Task: estimate the r2SCAN result for hexagonal B4LiV (P6/mmm).
Answer: theoretical density 3.31 g/cm^3, cohesive energy E_c 5.67 eV per atom and total density of states (TDOS) at E_F 0.14 per eV per atom

Task: estimate the PBE result for WC-type BOs.
Answer: cell volume per atom 10 A^3/atom

Q: What does PBE give for orthorhombic AuFeISe (I212121)?
A: The theoretical density is 6.63 g/cm^3, the formation energy ΔE_cp relative to the most competing phases is 206 meV/atom, the cohesive energy E_c is 2.97 eV per atom and the total density of states (TDOS) at E_F is 1.42 per eV per atom.

Q: What does r2SCAN give for B2 LaMg (non-spin-polarized)?
A: The G-modulus is 21 GPa and the modulus of elasticity is 53 GPa.

Q: What does r2SCAN give for cubic CsPtSn (F-43m)?
A: The theoretical density is 6.25 g/cm^3, the formation energy ΔE_cp relative to the most competing phases is 231 meV/atom and the cohesive energy E_c is 3.48 eV per atom.

Task: estimate the HSEsol result for Na2PdS2 (Cmc21).
Answer: computed direct band gap 2.62 eV, theoretical density 3.68 g/cm^3 and formation energy ΔE_cp relative to the most competing phases -36 meV/atom

Task: estimate the r²SCAN+rVV10 result for orthorhombic AlBi2K3 (Ibam).
Answer: formation enthalpy -0.5 eV per atom

Task: estimate the r²SCAN, from the elastic constants result for tetragonal GdO4Sb (I41/a).
Answer: polycrystalline longitudinal sound velocity 5.09 km s⁻¹, shear-wave speed in the polycrystal 2.26 km s⁻¹ and θ_D from the elastic constants C_ij 311 K

Task: estimate the r2SCAN result for monoclinic BeO8P2Ti (C2).
Answer: G-modulus 25.8 GPa and modulus of elasticity 44 GPa

Task: estimate the r²SCANh result for tetragonal ordered Hf0.5Zr0.5O2 (P-4m2).
Answer: computed VBM–CBM gap 5.8 eV

Q: What does r2SCAN give for RbBF4 (F-43m)?
A: The theoretical density is 2.88 g/cm^3, the formation energy ΔE_cp relative to the most competing phases is 35 meV/atom and the cohesive energy E_c is 4.96 eV per atom.

Q: What does r²SCAN+rVV10 give for monoclinic Bi2Cl3InTe3 (Cm)?
A: The formation enthalpy is -0.7 eV per atom.

Q: What does r²SCAN+rVV10 give for trigonal Cl6Mg2Ra (P-31m)?
A: The cell volume per atom is 28 A^3/atom.

Task: estimate the r2SCAN result for tetragonal HfSSi (P4/nmm).
Answer: G-modulus 99 GPa and modulus of elasticity 240 GPa

Task: estimate the r2SCAN result for monoclinic LuMg3 (C2/m) (non-spin-polarized).
Answer: formation enthalpy 0.0 eV per atom

Task: estimate the r2SCAN result for orthorhombic F6RbTa (Cmcm).
Answer: theoretical density 2.65 g/cm^3 and cohesive energy E_c 5.23 eV per atom

Task: estimate the r2SCAN result for LiAlSiO4 (R3).
Answer: theoretical density 2.13 g/cm^3 and cohesive energy E_c 6.02 eV per atom
When LiAlSiO4 (eucryptite, R-3) is measured, the density is 2.661 g/cm³ (X-ray).

Task: estimate the r²SCAN+rVV10 result for BC3 (P6/mmm).
Answer: theoretical density 1.84 g/cm^3, formation energy ΔE_cp relative to the most competing phases 245 meV/atom, cohesive energy E_c 7.15 eV per atom and total density of states (TDOS) at E_F 0.03 per eV per atom

Task: estimate the r²SCAN+rVV10 result for rhombohedral BLi2N3Sr2 (R-3m).
Answer: cell volume per atom 14 A^3/atom

Task: estimate the PBE result for tetragonal Bi2ClLaO4 (P4/mmm).
Answer: theoretical density 7.39 g/cm^3, formation energy ΔE_cp relative to the most competing phases -48 meV/atom and cohesive energy E_c 4.89 eV per atom

Task: estimate the r²SCAN+rVV10 result for tetragonal AsFePb (P4/nmm).
Answer: magnetic moment 1.0 μB/atom

Task: estimate the HSE06+D3 result for hexagonal Cl3Li4NbSe2 (P-6m2).
Answer: computed direct band gap 1.82 eV, theoretical density 4.02 g/cm^3 and formation energy ΔE_cp relative to the most competing phases 13 meV/atom

Task: estimate the r2SCAN result for hexagonal Ge3NTa5 (P63/mcm).
Answer: cell volume per atom 15 A^3/atom

Q: What does a learned potential, which relaxed it where DFT didn't give for Sc2PtSn2 (C2/m)?
A: The MLIP-optimized volume is 21.09 A^3/atom, the MLIP formation energy of the MLIP-relaxed structure is -0.851 eV per atom and the energy above the hull after geometry optimization with a machine-learning force field alone is 87 meV/atom.